compound	symmetry	theory	result
BiRu2O7	I212121	DFT-r2SCAN	electric field gradient (EFG) Vzz at bismuth nuclei -48.3 ×10²¹ V/m²; (Vxx − Vyy)/Vzz at the Bi site 0.66; magnitude of the Bi quadrupole coupling constant 493 MHz; position of the highest-frequency peak in the bismuth NQR spectrum 79.2 MHz
Ca2MgAu2In3	Cm	DFT-r2SCAN	electric field gradient (EFG) Vzz at magnesium nuclei 0.94 ×10²¹ V/m²; (Vxx − Vyy)/Vzz at the Mg site 0.90; magnitude of the Mg quadrupole coupling constant 4.53 MHz; position of the highest-frequency peak in the magnesium NQR spectrum 1.22 MHz
TaMn2Co3	Cmmm	DFT-r2SCAN	electric field gradient (EFG) Vzz at tantalum nuclei -2.67 ×10²¹ V/m²; (Vxx − Vyy)/Vzz at the Ta site 0.93; magnitude of the Ta quadrupole coupling constant 205 MHz; position of the highest-frequency peak in the tantalum NQR spectrum 39.9 MHz
HgCdCl2	R-3m	r2SCAN+rVV10	electric field gradient (EFG) Vzz at cadmium nuclei 1.08 ×10²¹ V/m²; (Vxx − Vyy)/Vzz at the Cd site 0.00; electric field gradient (EFG) Vzz at chlorine nuclei -1.70 ×10²¹ V/m²; (Vxx − Vyy)/Vzz at the Cl site 0.00; magnitude of the Cl quadrupole coupling constant 3.36 MHz; position of the highest-frequency peak in the chlorine NQR spectrum 1.68 MHz
YTiBO5	C2/c	DFT-r2SCAN	electric field gradient (EFG) Vzz at boron nuclei 0.11 ×10²¹ V/m²; (Vxx − Vyy)/Vzz at the B site 0.26; magnitude of the B quadrupole coupling constant 0.108 MHz; position of the highest-frequency peak in the boron NQR spectrum 0.055 MHz
La4FeSb2S10	Pbcm	DFT-r2SCAN	electric field gradient (EFG) Vzz at iron nuclei 14.6 ×10²¹ V/m²; (Vxx − Vyy)/Vzz at the Fe site 0.50
Ag2CuGeSe4	I-4	DFT-r2SCAN	electric field gradient (EFG) Vzz at copper nuclei -0.79 ×10²¹ V/m²; (Vxx − Vyy)/Vzz at the Cu site 0.00; magnitude of the Cu quadrupole coupling constant 4.21 MHz; position of the highest-frequency peak in the copper NQR spectrum 2.11 MHz; electric field gradient (EFG) Vzz at germanium nuclei -0.01 ×10²¹ V/m²; electric field gradient (EFG) Vzz at selenium nuclei 27.9 ×10²¹ V/m²
Y8Ge3Te5	R-3m	r2SCAN+rVV10	electric field gradient (EFG) Vzz at germanium nuclei -0.88 ×10²¹ V/m²; (Vxx − Vyy)/Vzz at the Ge site 0.75; magnitude of the Ge quadrupole coupling constant 4.19 MHz; position of the highest-frequency peak in the germanium NQR spectrum 0.665 MHz
NaTlCeS3	P21/m	r2SCAN+rVV10	electric field gradient (EFG) Vzz at sodium nuclei 0.24 ×10²¹ V/m²; (Vxx − Vyy)/Vzz at the Na site 0.00; magnitude of the Na quadrupole coupling constant 0.611 MHz; position of the highest-frequency peak in the sodium NQR spectrum 0.305 MHz; electric field gradient (EFG) Vzz at thallium nuclei -7.00 ×10²¹ V/m²; (Vxx − Vyy)/Vzz at the Tl site 0.47
Ba3PuRe2N8	P-3m1	DFT-r2SCAN	electric field gradient (EFG) Vzz at rhenium nuclei -4.30 ×10²¹ V/m²; (Vxx − Vyy)/Vzz at the Re site 0.02; magnitude of the Re quadrupole coupling constant 202 MHz; position of the highest-frequency peak in the rhenium NQR spectrum 60.5 MHz
HfNb3C4	Pm-3m	DFT-r2SCAN	electric field gradient (EFG) Vzz at hafnium nuclei 0.00 ×10²¹ V/m²; electric field gradient (EFG) Vzz at niobium nuclei 2.18 ×10²¹ V/m²; (Vxx − Vyy)/Vzz at the Nb site 0.00; magnitude of the Nb quadrupole coupling constant 16.9 MHz; position of the highest-frequency peak in the niobium NQR spectrum 2.81 MHz
C18H26N2O14S2	P-1	r2SCAN+rVV10	electric field gradient (EFG) Vzz at nitrogen nuclei -2.85 ×10²¹ V/m²; (Vxx − Vyy)/Vzz at the N site 0.70; magnitude of the N quadrupole coupling constant 1.41 MHz; position of the highest-frequency peak in the nitrogen NQR spectrum 1.30 MHz; electric field gradient (EFG) Vzz at sulfur nuclei 2.65 ×10²¹ V/m²; (Vxx − Vyy)/Vzz at the S site 0.52
La2In3	P4/mbm	DFT-r2SCAN	electric field gradient (EFG) Vzz at lanthanum nuclei -8.13 ×10²¹ V/m²; (Vxx − Vyy)/Vzz at the La site 0.67; magnitude of the La quadrupole coupling constant 40.5 MHz; position of the highest-frequency peak in the lanthanum NQR spectrum 8.27 MHz
Bi4InTe7	P-3m1	r2SCAN+rVV10	electric field gradient (EFG) Vzz at indium nuclei 0.28 ×10²¹ V/m²; (Vxx − Vyy)/Vzz at the In site 0.00; magnitude of the In quadrupole coupling constant 5.21 MHz; position of the highest-frequency peak in the indium NQR spectrum 0.868 MHz
La2SnN	Cccm	r2SCAN+rVV10	electric field gradient (EFG) Vzz at nitrogen nuclei -1.42 ×10²¹ V/m²; (Vxx − Vyy)/Vzz at the N site 0.69; magnitude of the N quadrupole coupling constant 0.701 MHz; position of the highest-frequency peak in the nitrogen NQR spectrum 0.647 MHz
Mg9Ag11Al4	Cmmm	DFT-r2SCAN	electric field gradient (EFG) Vzz at aluminum nuclei 1.00 ×10²¹ V/m²; (Vxx − Vyy)/Vzz at the Al site 0.37; magnitude of the Al quadrupole coupling constant 3.56 MHz; position of the highest-frequency peak in the aluminum NQR spectrum 1.04 MHz